Computed values

Calculations on Sr2BiSbO6 (R-3) (under 4 GPa pressure) with GGA-PBEsol yield a volume of 14.3 Å³/atom. With PET-OMAD-S (machine-learned potential), we obtain for NaIrS2 (R-3m) a volume of 17.5 Å³/atom.